| crystal | system | functional | remark | result |
|---|---|---|---|---|
| gas-phase reaction GeMe3(dmp) → GeMe3 + dmp | dmp: 3-dimethylaminopropyl | a collision-limit estimate on ωB97M-V//PBE0-D3(BJ) | not checked against measurements | log10 of an upper bound on the high-pressure rate constant in s⁻¹ (200 °C) -15.3; log10 of an upper bound on the high-pressure rate constant in s⁻¹ (300 °C) -9.0; log10 of an upper bound on the high-pressure rate constant in s⁻¹ (400 °C) -4.6 |
| the gas-phase reaction SiH3(NHMe) → SiH3 + NHMe | - | a collision-limit estimate on CCSD(T)//PBE0-D3(BJ) | not checked against measurements | log10 of an upper bound on the high-pressure rate constant in s⁻¹ (200 °C) -25.7; log10 of an upper bound on the high-pressure rate constant in s⁻¹ (300 °C) -18.1; log10 of an upper bound on the high-pressure rate constant in s⁻¹ (400 °C) -12.7 |
| gas-phase reaction Os(PF3)3 → Os(PF3)2 + PF3 | - | a collision-limit estimate on ωB97M(2)//PBE0-D3(BJ) | not checked against measurements; a ground state's spin is unsure | log10 of an upper bound on the high-pressure rate constant in s⁻¹ (200 °C) -3.9; log10 of an upper bound on the high-pressure rate constant in s⁻¹ (300 °C) 0.1; log10 of an upper bound on the high-pressure rate constant in s⁻¹ (400 °C) 2.8 |
| gas-phase reaction ReBr2 → ReBr + Br | - | a collision-limit estimate on ωB97M-V//PBE0-D3(BJ) | not checked against measurements; a ground state's spin is unsure | log10 of an upper bound on the high-pressure rate constant in s⁻¹ (200 °C) -25.3; log10 of an upper bound on the high-pressure rate constant in s⁻¹ (300 °C) -18.0; log10 of an upper bound on the high-pressure rate constant in s⁻¹ (400 °C) -12.8 |
| gas-phase reaction WCl2(NH2)4 → WCl2(NH2)3 + NH2 | - | a collision-limit estimate on CCSD(T)//PBE0-D3(BJ) | not checked against measurements | log10 of an upper bound on the high-pressure rate constant in s⁻¹ (200 °C) -3.5; log10 of an upper bound on the high-pressure rate constant in s⁻¹ (300 °C) 0.3; log10 of an upper bound on the high-pressure rate constant in s⁻¹ (400 °C) 2.9 |
| gas-phase reaction La(NHtBu)3 → La(NHtBu)2 + NHtBu | - | a collision-limit estimate on CCSD(T)//PBE0-D3(BJ) | not checked against measurements | log10 of an upper bound on the high-pressure rate constant in s⁻¹ (200 °C) -19.9; log10 of an upper bound on the high-pressure rate constant in s⁻¹ (300 °C) -12.7; log10 of an upper bound on the high-pressure rate constant in s⁻¹ (400 °C) -7.7 |
| gas-phase reaction BMe(OMe)2 → B(OMe)2 + Me | - | a collision-limit estimate on PBE0-D3(BJ) | not checked against measurements | log10 of an upper bound on the high-pressure rate constant in s⁻¹ (200 °C) -29.0; log10 of an upper bound on the high-pressure rate constant in s⁻¹ (300 °C) -20.7; log10 of an upper bound on the high-pressure rate constant in s⁻¹ (400 °C) -14.9 |
| the gas-phase reaction Pt(CO)2 → Pt(CO) + CO | - | a collision-limit estimate on ωB97M-V//PBE0-D3(BJ) | not checked against measurements | log10 of an upper bound on the high-pressure rate constant in s⁻¹ (200 °C) -4.0; log10 of an upper bound on the high-pressure rate constant in s⁻¹ (300 °C) -0.3; log10 of an upper bound on the high-pressure rate constant in s⁻¹ (400 °C) 2.3 |
| gas-phase reaction [InMe2(NEtMe)]2 → 2 InMe2(NEtMe) | - | a collision-limit estimate on CCSD(T)//PBE0-D3(BJ) | not checked against measurements | log10 of an upper bound on the high-pressure rate constant in s⁻¹ (200 °C) -2.2; log10 of an upper bound on the high-pressure rate constant in s⁻¹ (300 °C) 1.8; log10 of an upper bound on the high-pressure rate constant in s⁻¹ (400 °C) 4.6 |
| gas-phase reaction HfCl3(NiPr2) → HfCl3 + NiPr2 | - | a collision-limit estimate on CCSD(T)//PBE0-D3(BJ) | not checked against measurements | log10 of an upper bound on the high-pressure rate constant in s⁻¹ (200 °C) -26.1; log10 of an upper bound on the high-pressure rate constant in s⁻¹ (300 °C) -18.0; log10 of an upper bound on the high-pressure rate constant in s⁻¹ (400 °C) -12.4 |
| gas-phase reaction TiCl4(SMe2) → TiCl4 + Me2S | - | a collision-limit estimate on CCSD(T)//PBE0-D3(BJ) | not checked against measurements | log10 of an upper bound on the high-pressure rate constant in s⁻¹ (200 °C) 12.4 |
| gas-phase reaction [ZnH(NH2)]2 → 2 ZnH(NH2) | - | a collision-limit estimate on r2SCAN-D4//PBE0-D3(BJ) | not checked against measurements | log10 of an upper bound on the high-pressure rate constant in s⁻¹ (200 °C) 3.6; log10 of an upper bound on the high-pressure rate constant in s⁻¹ (300 °C) 6.1; log10 of an upper bound on the high-pressure rate constant in s⁻¹ (400 °C) 7.9 |
| gas-phase reaction Ir(iPr-amd)(chd) → Ir(iPr-amd) + chd | chd: 1,3-cyclohexadiene, iPr-amd: N,N'-diisopropylacetamidinato | a collision-limit estimate on r2SCAN-D4//PBE0-D3(BJ) | not checked against measurements | log10 of an upper bound on the high-pressure rate constant in s⁻¹ (200 °C) -25.4; log10 of an upper bound on the high-pressure rate constant in s⁻¹ (300 °C) -17.4; log10 of an upper bound on the high-pressure rate constant in s⁻¹ (400 °C) -11.8 |
| gas-phase reaction Fe(hfac)2 → Fe(hfac) + hfac | hfac: hexafluoroacetylacetonato | a collision-limit estimate on ωB97M(2)//PBE0-D3(BJ) | not checked against measurements; a ground state's spin is unsure | log10 of an upper bound on the high-pressure rate constant in s⁻¹ (200 °C) -33.7; log10 of an upper bound on the high-pressure rate constant in s⁻¹ (300 °C) -24.0; log10 of an upper bound on the high-pressure rate constant in s⁻¹ (400 °C) -17.2 |
| gas-phase reaction Zr(NMe2)(OH)3 → Zr(NMe2)(OH)2 + OH | - | a collision-limit estimate on PBE0-D3(BJ) | not checked against measurements | log10 of an upper bound on the high-pressure rate constant in s⁻¹ (200 °C) -38.4; log10 of an upper bound on the high-pressure rate constant in s⁻¹ (300 °C) -28.8; log10 of an upper bound on the high-pressure rate constant in s⁻¹ (400 °C) -22.1 |
| the gas-phase reaction Cu(acac)(vtms) → Cu(acac) + SiMe3(vinyl) | acac: acetylacetonato, vtms: vinyltrimethylsilane | a collision-limit estimate on PBE0-D3(BJ) | not checked against measurements | log10 of an upper bound on the high-pressure rate constant in s⁻¹ (200 °C) 0.2; log10 of an upper bound on the high-pressure rate constant in s⁻¹ (300 °C) 3.6; log10 of an upper bound on the high-pressure rate constant in s⁻¹ (400 °C) 6.0 |
| gas-phase reaction [Lu(NEtMe)3]2 → 2 Lu(NEtMe)3 | - | a collision-limit estimate on r2SCAN-D4//PBE0-D3(BJ) | not checked against measurements | log10 of an upper bound on the high-pressure rate constant in s⁻¹ (200 °C) -6.7; log10 of an upper bound on the high-pressure rate constant in s⁻¹ (300 °C) -2.0; log10 of an upper bound on the high-pressure rate constant in s⁻¹ (400 °C) 1.3 |
| gas-phase reaction CoCp(C2H4)2 → CoCp(C2H4) + C2H4 | - | a collision-limit estimate on PBE0-D3(BJ) | not checked against measurements; at the collision or kT/h limit | log10 of an upper bound on the high-pressure rate constant in s⁻¹ (200 °C) 13.0; log10 of an upper bound on the high-pressure rate constant in s⁻¹ (300 °C) 13.1; log10 of an upper bound on the high-pressure rate constant in s⁻¹ (400 °C) 13.1 |
| gas-phase reaction Ni(OAc)2 → Ni(OAc) + OAc | - | a collision-limit estimate on ωB97M(2)//PBE0-D3(BJ) | not checked against measurements; a ground state's spin is unsure | log10 of an upper bound on the high-pressure rate constant in s⁻¹ (200 °C) -23.4; log10 of an upper bound on the high-pressure rate constant in s⁻¹ (300 °C) -15.9; log10 of an upper bound on the high-pressure rate constant in s⁻¹ (400 °C) -10.6 |
| gas-phase reaction InCl(NMe2)2 → In(NMe2)2 + Cl | - | a collision-limit estimate on r2SCAN-D4//PBE0-D3(BJ) | not checked against measurements; a structure keeps a stray imaginary mode | log10 of an upper bound on the high-pressure rate constant in s⁻¹ (200 °C) -23.6; log10 of an upper bound on the high-pressure rate constant in s⁻¹ (300 °C) -16.5; log10 of an upper bound on the high-pressure rate constant in s⁻¹ (400 °C) -11.5 |
| gas-phase reaction W(CO)5(thf) → W(CO)4(thf) + CO | thf: tetrahydrofuran | a collision-limit estimate on CCSD(T)//PBE0-D3(BJ) | not checked against measurements | log10 of an upper bound on the high-pressure rate constant in s⁻¹ (200 °C) 1.6; log10 of an upper bound on the high-pressure rate constant in s⁻¹ (300 °C) 4.4; log10 of an upper bound on the high-pressure rate constant in s⁻¹ (400 °C) 6.4 |
| gas-phase reaction P(tBu)Cl2 → PCl2 + tBu | - | a collision-limit estimate on ωB97M-V//PBE0-D3(BJ) | not checked against measurements | log10 of an upper bound on the high-pressure rate constant in s⁻¹ (200 °C) -9.9; log10 of an upper bound on the high-pressure rate constant in s⁻¹ (300 °C) -4.7; log10 of an upper bound on the high-pressure rate constant in s⁻¹ (400 °C) -1.0 |
| gas-phase reaction In(dmamp)3 → In(dmamp)2 + dmamp | dmamp: 1-dimethylamino-2-methyl-2-propoxo | a collision-limit estimate on r2SCAN-D4//PBE0-D3(BJ) | not checked against measurements | log10 of an upper bound on the high-pressure rate constant in s⁻¹ (200 °C) -11.1; log10 of an upper bound on the high-pressure rate constant in s⁻¹ (300 °C) -5.2; log10 of an upper bound on the high-pressure rate constant in s⁻¹ (400 °C) -1.0 |
| gas-phase reaction ReI3 → ReI2 + I | - | a collision-limit estimate on r2SCAN-D4//PBE0-D3(BJ) | not checked against measurements | log10 of an upper bound on the high-pressure rate constant in s⁻¹ (200 °C) -8.8; log10 of an upper bound on the high-pressure rate constant in s⁻¹ (300 °C) -4.6; log10 of an upper bound on the high-pressure rate constant in s⁻¹ (400 °C) -1.7 |